RPA@r2SCAN run on AgCu in P4/mmm finished: energy of formation = 0.1 eV/atom
DFT (LDA) run on orthorhombic Mo3Nb2Ti in Cmm2, +3.6% biaxial strain in the (100) plane, other dimensions held finished: density of states within about 0.2 eV of the Fermi level = 1.130 states/eV per atom
DFT (r2SCAN) run on tetragonal BaGePtZn2 in I4mm finished: resistivity times mean free path, ρλ (along c) = 18.49 10⁻¹⁶ Ω m²
HISS run on rhombohedral Ca3P2Sr in R-3m (remark: doubtful: it includes the strain energy of another functional's geometry) finished: energy of mixing from Sr2P and Ca2P in the R-3m structure = 1.579 meV/atom
DFT (PBEsol) run on orthorhombic Ba2MgS3 in Immm finished: shear modulus (Hill average) = 23.12 GPa, Young's modulus (Hill average) = 60.01 GPa, Poisson's ratio (Hill average) = 0.298, longitudinal speed of sound in a polycrystal = 4.444 km/s, transverse speed of sound in a polycrystal = 2.386 km/s
DFT (PBEsol) run on tetragonal PtSiSrZn2 in I4mm finished: lowest optical phonon at the zone centre (negative if imaginary) = 80.99 cm⁻¹, resistivity from phonons at 300 K (in the basal plane) = 21.07 μΩ cm, resistivity from phonons at 300 K (along c) = 12.31 μΩ cm, electron-phonon coupling constant λ = 0.357, electrons' mean free path at 300 K = 10.55 nm
DFT (r2SCAN) run on triclinic AsCa4P11 in P1, +2% biaxial strain in the (100) plane (remark: without LO-TO splitting) finished: top optical phonon = 464 cm-1
PET-OMat-S+D3(BJ) (machine-learned potential) run on tetragonal CdCu2GeTe4 in I-42m, on the lattice of Cu2ZnGeTe4 finished: lowest optical phonon at the zone centre (negative if imaginary) = 17.77 cm⁻¹